Compound	System	Method	Remark	Result
breaking of the Zr-O bond in a cluster model of ZrO2, ZrF3-OZr(OH)3, by HF with H3O⁺ participation in the aqueous phase	3 further explicit waters, etchant at 1 mol/L, its parts already together, a second alternative to the lowest path found, a path on which the metal first binds the new group	PBE0-D3(BJ)/SMD//B3LYP-D4	this method missed its lab check; the metal has fewer neighbors than in many solids, so may react far more easily than its film; the metal may hold too few waters; ωB97M-V's barriers on metals are below measured ones; forms with a further bridge, which can be much lower, were left out	effective activation Gibbs energy at 25 °C (maximum rise above the lowest preceding minimum, reactants included) 58.5 kJ mol⁻¹
reaction of water with Ge(OH)3-OSi(OH)3 (SiGe oxide cluster model) that breaks the Ge–O bond in aqueous solution	3 further explicit waters, in pure water, associative path	ωB97M-V/SMD//B3LYP-D4	this method missed its lab check	effective activation Gibbs energy at 25 °C (maximum rise above the lowest preceding minimum, reactants included) 50.1 kJ mol⁻¹; lg(k/s⁻¹) per bond from Eyring theory in pure H2O at 25 °C 4.0
Si–N bond cleavage in Si(OH)3-NH2 (silicon nitride cluster model) via acid hydrolysis with aqueous H3O⁺	2 further explicit waters, etchant at 1 mol/L, associative path	ωB97M-V/C-PCM//B3LYP-D4	this method missed its lab check; ωB97M-V's Si-N barriers are far below those from measured etch rates	effective activation Gibbs energy at 25 °C (maximum rise above the lowest preceding minimum, reactants included) 35.6 kJ mol⁻¹; log10 of the pseudo-first-order Eyring rate constant per bond in s⁻¹ at 25 °C and 1 mol/L etchant 6.6
Si–N bond scission by NH4⁺/HF2⁻ in water for the Si(NH2)3-N(SiH3)2 cluster model of silicon nitride	3 further explicit waters, etchant at 1 mol/L, its parts already together, an alternative to the lowest path found, associative path	ωB97M-V/SMD//B3LYP-D4	this method missed its lab check; ωB97M-V's Si-N barriers are far below those from measured etch rates	effective activation Gibbs energy at 25 °C (maximum rise above the lowest preceding minimum, reactants included) 118.0 kJ mol⁻¹
the aqueous cleavage of the Si-O bond of Si(C2H5)(OH)2-OSiH3 (a cluster model of a low-k film or a silane's monolayer) by H3PO4	3 further explicit waters, etchant at 1 mol/L, associative path	LC-ωPBE-D3(BJ)/SMD//B3LYP-D4	this method missed its lab check	effective activation Gibbs energy at 25 °C (maximum rise above the lowest preceding minimum, reactants included) 76.8 kJ mol⁻¹; log10 of the pseudo-first-order Eyring rate constant per bond in s⁻¹ at 25 °C and 1 mol/L etchant -0.7
the aqueous cleavage of the Si-O bond of Si(OSiH3)(OH)2-OSiH3 (a cluster model of SiO2) by HF	1 further explicit water, etchant at 1 mol/L, an alternative to the lowest path found, associative path	PBE0-D3(BJ)/SMD//B3LYP-D4	this method missed its lab check	effective activation Gibbs energy at 25 °C (maximum rise above the lowest preceding minimum, reactants included) 86.8 kJ mol⁻¹
hydrolysis of the Si-Si bond in Si(OH)3-SiH3 (a cluster model of silicon) in aqueous solution	6 further explicit waters, in pure water, an alternative to the lowest path found, associative path	PBE0-D3(BJ)/SMD//B3LYP-D4	this method missed its lab check	effective activation Gibbs energy at 25 °C (maximum rise above the lowest preceding minimum, reactants included) 84.8 kJ mol⁻¹
B-O bond breaking by aqueous H3PO4 etchant in a B(OH)F-OSi(OH)3 cluster model of BSG (borosilicate glass)	3 further explicit waters, etchant at 1 mol/L, an alternative to the lowest path found, associative path	LC-ωPBE-D3(BJ)/SMD//B3LYP-D4	this method missed its lab check	effective activation Gibbs energy at 25 °C (maximum rise above the lowest preceding minimum, reactants included) 55.7 kJ mol⁻¹
wet-chemical oxidation of the Ge-Ge bond in a Ge(GeH3)2(OH)-GeH3 cluster representing germanium by aqueous HO2⁻	3 further explicit waters, etchant at 1 mol/L, one-step oxidation	PBE0-D3(BJ)/SMD//B3LYP-D4	this method missed its lab check; ωB97M-V's barriers for Ge and SiGe are far above those from measured etch rates	effective activation Gibbs energy at 25 °C (maximum rise above the lowest preceding minimum, reactants included) 69.4 kJ mol⁻¹; log10 of the pseudo-first-order Eyring rate constant per bond in s⁻¹ at 25 °C and 1 mol/L etchant 0.6
Ti–O bond cleavage by F⁻ in the titanium silicate cluster model Ti(OH)3-OSi(OH)3 in aqueous solution	3 further explicit waters, etchant at 1 mol/L, a path on which the metal first binds the new group	LC-ωPBE-D3(BJ)/SMD//B3LYP-D4	this method missed its lab check; the metal has fewer neighbors than in many solids, so may react far more easily than its film; the metal may hold too few waters; ωB97M-V's barriers on metals are below measured ones; forms with a further bridge, which can be much lower, were left out	effective activation Gibbs energy at 25 °C (maximum rise above the lowest preceding minimum, reactants included) 44.6 kJ mol⁻¹; log10 of the pseudo-first-order Eyring rate constant per bond in s⁻¹ at 25 °C and 1 mol/L etchant 5.0
breaking of the Si-N bond by HF2⁻(aq) in SiN_x modeled as the cluster Si(OH)2F-NHSiH3	3 further explicit waters, etchant at 1 mol/L, associative path	PBE0-D3(BJ)/SMD//B3LYP-D4	this method missed its lab check; ωB97M-V's Si-N barriers are far below those from measured etch rates	effective activation Gibbs energy at 25 °C (maximum rise above the lowest preceding minimum, reactants included) 37.2 kJ mol⁻¹; log10 of the pseudo-first-order Eyring rate constant per bond in s⁻¹ at 25 °C and 1 mol/L etchant 6.3
attack by two HF(aq) on the SiN_x model cluster Si(NHSiH3)2F-NHSiH3 with rupture of the Si–N bond	3 further explicit waters, etchant at 1 mol/L, its parts already together, an alternative to the lowest path found, associative path	r2SCAN-D4/SMD//B3LYP-D4	this method missed its lab check; ωB97M-V's Si-N barriers are far below those from measured etch rates	effective activation Gibbs energy at 25 °C (maximum rise above the lowest preceding minimum, reactants included) 46.0 kJ mol⁻¹
scission by aqueous HF2⁻ of the Zr–N bond in a ZrF3-NHZr(OH)3 cluster modeling the oxidized surface of zirconium nitride	3 further explicit waters, etchant at 1 mol/L, a path on which the metal first binds the new group	ωB97M-V/SMD//B3LYP-D4	this method missed its lab check; another path, with a much lower barrier, may be taken instead; the metal has fewer neighbors than in many solids, so may react far more easily than its film; the metal may hold too few waters; ωB97M-V's barriers on metals are below measured ones; forms with a further bridge, which can be much lower, were left out	effective activation Gibbs energy at 25 °C (maximum rise above the lowest preceding minimum, reactants included) 84.4 kJ mol⁻¹; log10 of the pseudo-first-order Eyring rate constant per bond in s⁻¹ at 25 °C and 1 mol/L etchant -2.0
aqueous-phase Si–C bond cleavage by H2O in a SiF3-CH3 cluster model of low-k organosilicate glass	2 further explicit waters, in pure water, an alternative to the lowest path found, associative path	PBE0-D3(BJ)/SMD//B3LYP-D4	this method missed its lab check	effective activation Gibbs energy at 25 °C (maximum rise above the lowest preceding minimum, reactants included) 157.0 kJ mol⁻¹
the aqueous cleavage of the Si-H bond of SiH2(SiH3)-H (a cluster model of silicon) by F⁻	3 further explicit waters, etchant at 1 mol/L, associative path	PBE0-D3(BJ)/SMD//B3LYP-D4	this method missed its lab check	effective activation Gibbs energy at 25 °C (maximum rise above the lowest preceding minimum, reactants included) 106.6 kJ mol⁻¹; log10 of the pseudo-first-order Eyring rate constant per bond in s⁻¹ at 25 °C and 1 mol/L etchant -5.9
Zr-O bond scission in Zr(OH)3-OSi(OH)3 (Zr silicate cluster model) by aqueous HF in the presence of H3O⁺	3 further explicit waters, etchant at 1 mol/L, its parts already together, a path on which the metal first binds the new group	LC-ωPBE-D3(BJ)/SMD//B3LYP-D4	this method missed its lab check; the metal has fewer neighbors than in many solids, so may react far more easily than its film; the metal may hold too few waters; ωB97M-V's barriers on metals are below measured ones; forms with a further bridge, which can be much lower, were left out	effective activation Gibbs energy at 25 °C (maximum rise above the lowest preceding minimum, reactants included) 62.9 kJ mol⁻¹; decadic logarithm of the Eyring–Polanyi rate per bond in s⁻¹ at 25 °C with the pre-formed etchant complex at 1 mol dm⁻³ 1.8
aqueous cleavage of the Ge-H bond of GeH(GeH3)2-H (a cluster model of germanium) by two HF	3 further explicit waters, etchant at 1 mol/L, its parts already together, direct path with no adduct	r2SCAN-D4/SMD//B3LYP-D4	this method missed its lab check; ωB97M-V's barriers for Ge and SiGe are far above those from measured etch rates	effective activation Gibbs energy at 25 °C (maximum rise above the lowest preceding minimum, reactants included) 125.3 kJ mol⁻¹; decadic logarithm of the Eyring–Polanyi rate per bond in s⁻¹ at 25 °C with the pre-formed etchant complex at 1 mol dm⁻³ -9.2
the aqueous cleavage of the Ti-N bond of Ti(OH)3-NHTi(OH)3 (a cluster model of the oxidised surface of a nitride of Ti) by water (helped by NH3)	3 further explicit waters, etchant at 1 mol/L, hydrolysis	LC-ωPBE-D3(BJ)/SMD//B3LYP-D4	this method missed its lab check; the metal has fewer neighbors than in many solids, so may react far more easily than its film; the metal may hold too few waters; ωB97M-V's barriers on metals are below measured ones; forms with a further bridge, which can be much lower, were left out	effective activation Gibbs energy at 25 °C (maximum rise above the lowest preceding minimum, reactants included) 33.9 kJ mol⁻¹; log10 of the pseudo-first-order Eyring rate constant per bond in s⁻¹ at 25 °C and 1 mol/L etchant 6.8
the aqueous oxidation of the Si-H bond of Si(SiH3)(SnH3)(OH)-H (a cluster model of SiGeSn) by peracetic acid	3 further explicit waters, etchant at 1 mol/L, multistep oxidation	ωB97M-V/C-PCM//B3LYP-D4	this method missed its lab check	effective activation Gibbs energy at 25 °C (maximum rise above the lowest preceding minimum, reactants included) 120.5 kJ mol⁻¹; log10 of the pseudo-first-order Eyring rate constant per bond in s⁻¹ at 25 °C and 1 mol/L etchant -8.3
F⁻-mediated Si–N bond scission in aqueous solution at a Si(OH)-NH vertex of the Si4(NH)6 cage (silicon nitride cluster model, H on the other vertices)	3 further explicit waters, etchant at 1 mol/L, associative path	ωB97M-V/C-PCM//B3LYP-D4	this method missed its lab check; ωB97M-V's Si-N barriers are far below those from measured etch rates	effective activation Gibbs energy at 25 °C (maximum rise above the lowest preceding minimum, reactants included) 59.0 kJ mol⁻¹; log10 of the pseudo-first-order Eyring rate constant per bond in s⁻¹ at 25 °C and 1 mol/L etchant 2.5
the aqueous cleavage of the Si-O bond of Si(OH)2-O in the ring Si(OH)2O(Si(OH)2O)3 (a cluster model of SiO2) by acid hydrolysis with H3O⁺	3 further explicit waters, etchant at 1 mol/L, an alternative to the lowest path found, associative path	r2SCAN-D4/SMD//B3LYP-D4	this method missed its lab check; probably too high, as the hydronium must stay beside the bond	effective activation Gibbs energy at 25 °C (maximum rise above the lowest preceding minimum, reactants included) 76.7 kJ mol⁻¹
F⁻-induced Si–N bond scission in Si(NH2)2(OH)-NHSiH3 (a cluster representing silicon nitride) in water	3 further explicit waters, etchant at 1 mol/L, an alternative to the lowest path found, associative path	DLPNO-CCSD(T)/CBS//B3LYP-D4 plus ωB97M-V/SMD solvation	this method missed its lab check; ωB97M-V's Si-N barriers are far below those from measured etch rates	effective activation Gibbs energy at 25 °C (maximum rise above the lowest preceding minimum, reactants included) 79.5 kJ mol⁻¹
the aqueous oxidation of the Ge-Si bond of Ge(OH)3-SiH3 (a cluster model of SiGe) by peracetic acid	3 further explicit waters, etchant at 1 mol/L, multistep oxidation	ωB97M-V/C-PCM//B3LYP-D4	this method missed its lab check; ωB97M-V's barriers for Ge and SiGe are far above those from measured etch rates	effective activation Gibbs energy at 25 °C (maximum rise above the lowest preceding minimum, reactants included) 76.9 kJ mol⁻¹; log10 of the pseudo-first-order Eyring rate constant per bond in s⁻¹ at 25 °C and 1 mol/L etchant -0.7
wet-etch step in which aqueous OH⁻ breaks the Ge-O bond of the GeO2 cluster model Ge(OH)3-OGe(OH)3	3 further explicit waters, etchant at 1 mol/L, associative path	ωB97M-V/C-PCM//B3LYP-D4	this method missed its lab check	effective activation Gibbs energy at 25 °C (maximum rise above the lowest preceding minimum, reactants included) 40.8 kJ mol⁻¹; log10 of the pseudo-first-order Eyring rate constant per bond in s⁻¹ at 25 °C and 1 mol/L etchant 5.7
the aqueous cleavage of the Si-O bond of Si(CH2SiH3)(OH)2-OSiH3 (a cluster model of a low-k film or a silane's monolayer) by HF with H3O⁺	3 further explicit waters, etchant at 1 mol/L, its parts already together, an alternative to the lowest path found, associative path	LC-ωPBE-D3(BJ)/SMD//B3LYP-D4	this method missed its lab check	effective activation Gibbs energy at 25 °C (maximum rise above the lowest preceding minimum, reactants included) 71.2 kJ mol⁻¹
reaction of H3PO4 with Hf(OH)2F–OHf(OH)3 (model compound for HfO2) that cleaves the Hf–O linkage in aqueous solution	3 further explicit waters, etchant at 1 mol/L, an alternative to the lowest path found, a path on which the metal first binds the new group	ωB97M-V/SMD//B3LYP-D4	this method missed its lab check; the vibrations don't confirm a saddle; the metal has fewer neighbors than in many solids, so may react far more easily than its film; the metal may hold too few waters; ωB97M-V's barriers on metals are below measured ones; forms with a further bridge, which can be much lower, were left out	effective activation Gibbs energy at 25 °C (maximum rise above the lowest preceding minimum, reactants included) 75.3 kJ mol⁻¹
Ge-O hydrolysis step in acidic wet etching of GeO2 (modeled by the Ge(OH)F2-OGe(OH)3 cluster) with aqueous H3O⁺	3 further explicit waters, etchant at 1 mol/L, an alternative to the lowest path found, associative path	ωB97M-V/SMD//B3LYP-D4	this method missed its lab check; probably too high, as the hydronium must stay beside the bond	effective activation Gibbs energy at 25 °C (maximum rise above the lowest preceding minimum, reactants included) 55.8 kJ mol⁻¹
the aqueous cleavage of the Si-N bond of SiF3-N(SiH3)2 (a cluster model of silicon nitride) by HF with H3O⁺	3 further explicit waters, etchant at 1 mol/L, its parts already together, an alternative to the lowest path found, associative path	LC-ωPBE-D3(BJ)/SMD//B3LYP-D4	this method missed its lab check; ωB97M-V's Si-N barriers are far below those from measured etch rates	effective activation Gibbs energy at 25 °C (maximum rise above the lowest preceding minimum, reactants included) 50.5 kJ mol⁻¹
aqueous cleavage of the Si-Br bond of Si(SiH3)3-Br (a cluster model of silicon after a halogen's etch) by HO2⁻ (keeping its O-O bond)	3 further explicit waters, etchant at 1 mol/L, associative path	r2SCAN-D4/SMD//B3LYP-D4	this method missed its lab check; rough, as its top isn't a saddle	effective activation Gibbs energy at 25 °C (maximum rise above the lowest preceding minimum, reactants included) 31.6 kJ mol⁻¹; log10 of the pseudo-first-order Eyring rate constant per bond in s⁻¹ at 25 °C and 1 mol/L etchant 7.3
solution-phase oxidation by ClO⁻ of the Si–Si linkage in SiH2(SiH3)–SiH3 (a cluster mimicking silicon, with water as solvent)	3 further explicit waters, etchant at 1 mol/L, an alternative to the lowest path found, one-step oxidation	PBE0-D3(BJ)/SMD//B3LYP-D4	this method missed its lab check	effective activation Gibbs energy at 25 °C (maximum rise above the lowest preceding minimum, reactants included) 53.7 kJ mol⁻¹
the aqueous cleavage of the Si-Ge bond of Si(GeH3)F2-GeH3 (a cluster model of SiGe) by HF	3 further explicit waters, etchant at 1 mol/L, an alternative to the lowest path found, associative path	ωB97M-V/SMD//B3LYP-D4	this method missed its lab check; ωB97M-V's barriers for Ge and SiGe are far above those from measured etch rates	effective activation Gibbs energy at 25 °C (maximum rise above the lowest preceding minimum, reactants included) 64.2 kJ mol⁻¹
the aqueous cleavage of the Si-N bond of SiF3-NH2 (a cluster model of silicon nitride) by water (helped by H3PO4)	3 further explicit waters, etchant at 1 mol/L, an alternative to the lowest path found, associative path	LC-ωPBE-D3(BJ)/SMD//B3LYP-D4	this method missed its lab check; ωB97M-V's Si-N barriers are far below those from measured etch rates	effective activation Gibbs energy at 25 °C (maximum rise above the lowest preceding minimum, reactants included) 75.2 kJ mol⁻¹